Simulation summary

dissociation of adsorbed RuO2 into adsorbed RuO and O on O-precovered Ru(0001) (3.9 O atoms per nm²), slab cell with a surface area of 1.02 nm² by rev-vdW-DF2 (remark: the layer rearranges into a higher form than its reference, and a lower one may exist) => Ru-O bond length in the transition state (breaking bond) 2.64 Å, magnitude of the imaginary frequency at the transition state in the rigid-slab approximation 85 1/cm, transition-state net Bader charge of the adsorbate -1.19 e, zero-point vibrational energy correction to the forward reaction barrier -0.02 eV
amorphous HfO2 with 6.7 F per nm², ligand transfer F* + AlCl(CH3)2 → Cl* + AlF(CH3)2, which hands Cl to a top Hf atom (originally bonded to 5 F and 1 O), 1.19 nm² cell by RPBE//r2SCAN+rVV10 (remark: not checked against measurements; one patch of a glass that a learned potential made; the surface is metastable, as it has a lower form) => adsorption energy E_ads prior to reaction, with negative values for exothermic adsorption -0.65 eV, energy of reaction between the separated reactants and the separated products 0.09 eV, energy of the adsorbed product state with respect to the separated reactants -0.87 eV, reaction energy of the product desorption step 0.96 eV
[Ni(CH3S)(H2O)5]+ in water, octahedral, triplet, ligand bound by 1 thiol S; ligand, in any protonation state: methanethiolate by B3LYP-D4/C-PCM with no outer waters => O–H bond length for the most positively charged H 0.971 Å, zero point energy EZP 423.8 kJ/mol, nickel coordination number (CN) 6
β-Si3N4 in P63/m, Ag on Si's site, net spin 1 μB at charge -2 and 0 μB at charge -3 by HISS (remark: such values missed their lab check) => vertical optical emission energy, conduction band to defect, charge -2 before capture 2.29 eV, E_abs for electron photoemission to the conduction band from q = -3 (vertical) 3.69 eV, vertical emission energy for radiative hole capture at charge state -3 2.94 eV, vertical photoionization energy for hole emission from charge state -2 4.33 eV
IrF6 adsorbate on the Al/Ir-terminated IrAl(110) facet by optB88-vdW//rev-vdW-DF2 (remark: the same calculation in rev-vdW-DF2 missed its lab check; the surface itself rearranges; some starts fell apart, so it may be short-lived) => energy of adsorption (negative = exothermic) -4.70 eV, formation energy w.r.t. Ir(s) + HF(g) + H2(g) 0.89 eV
CuAl2 in I4/mcm, no. 140, S trapped at a vacancy of Al, 4 Al and 2 Cu around the sulfur atom by r2SCAN (remark: not checked against measurements) => Eb of interstitial S to the vacancy (no ZPE, Eb > 0 for attraction) 1.29 eV, vacancy trapping energy of interstitial sulfur with zero-point correction (positive when trapping is favorable) 1.31 eV
(101)-oriented α-cristobalite SiO2 with a single-silanol surface concentration of 4.9 × 10¹⁴ cm⁻², Se atom (in Cl2HHfSe; bonded to H and Hf; accepting an H bond from O) of the adsorbed product of the step O-HfCl3* + H2Se → O-HfCl2(SeH)* + HCl (earlier: HfCl4 binds at O-H and loses Cl as HCl), θ = 0.61 nm⁻² by PBEsol ΔSCF on r2SCAN+rVV10 geometries (remark: not checked against measurements; the product may have lower forms) => Se 3d5/2 chemical shift referenced to the selenium atom bonded to 2 H in the free H2Se molecule -2.07 eV
first transition state in the aqueous cleavage of the Si-N bond of Si(OH)3-NHSi(CH3)3 (a cluster model of SiCN) by acid hydrolysis with H3O⁺, 3 further explicit waters, etchant at 1 mol/L, associative path; at this point: Si-O forms by B3LYP-D4/C-PCM (remark: the vibrations don't confirm a saddle) => distance between the central Si and the leaving N 1.846 Å, absolute value of the imaginary frequency 20 1/cm, forming Si–O bond distance 2.469 Å, forming bond–leaving group bond angle 175 degrees
BN in F-43m, La on B's site by r2SCAN with HSE06 band edges (remark: not converged with the cell's size; such peaks were too low in GaN) => Eem (radiative e⁻ capture, initial charge +1) 3.89 eV
alpha-GaN, interstitial Ru (Ru_i), charge state +2 by r2SCAN (remark: such values missed their lab check, which had only other elements) => average change in gallium 2p binding energy from its perfect-crystal value for 3 atoms 2.3 Å from the defect center (initial-state approximation) 1.49 eV, average change in gallium 2p binding energy from its perfect-crystal value for 3 atoms 2.7 Å from the defect center (initial-state approximation) 0.90 eV, average change in gallium 2p binding energy from its perfect-crystal value for 3 atoms 3.8 Å from the defect center (initial-state approximation) 0.71 eV
gaseous HfCp(NMe2)2⁻, singlet, anion of: (cyclopentadienyl)bis(dimethylamido)hafnium by ωB97X-D3(BJ) (remark: more diffuse functions might bind the anion more; the ion is at best metastable) => Hirshfeld partial charge on hafnium 0.27 e, Hirshfeld partial charge on the cyclopentadienyl (Cp) ligand -0.52 e, min. Hirshfeld charge, single NMe2 ligand -0.39 e, maximum dimethylamido ligand charge (Hirshfeld) -0.36 e
Mo in Im-3m, no. 229, step along [1-10] on the (110) surface, obtained from the unreconstructed stepped (3 3 -2) surface with single-layer steps and 4.7 Å terraces by LDA on rescaled PBEsol geometries (remark: such dipoles came out smaller than the few measured ones) => step dipole per period along the edge (positive values lower the work function) 0.356 D
Ti adatom on freestanding pristine h-BN monolayer, biaxially stretched by 4% by r2SCAN+rVV10 (remark: not checked against measurements; assumes that the spin changes freely) => penetration barrier through the sheet from the landing site 3.21 eV
gaseous HfCpBr, name: bromo(cyclopentadienyl)hafnium by ωB97M-V without VV10//ωB97X-D3(BJ) (remark: a ground state's spin is unsure; spin-contaminated) => permanent dipole moment 3.60 D
V_O+2H complex in a-InZnO (In:Zn = 1:1), mean over sites, Fermi level at the conduction band minimum, against ½O2 and ½H2 by HSE06 (relaxed in HSE06) (remark: a learned potential made the glass; not checked against measurements) => formation energy at charge +2 1.79 eV, formation energy at charge 0 3.91 eV
electron-attachment-induced cleavage of vapor-phase TaFCl3 into neutral TaFCl2 and the atomic chlorine anion by ωB97M-V//ωB97X-D3(BJ) (remark: not checked against measurements; a ground state's spin is unsure; spin-contaminated) => minimum energy thermochemically required for the reaction at 0 K 0.61 eV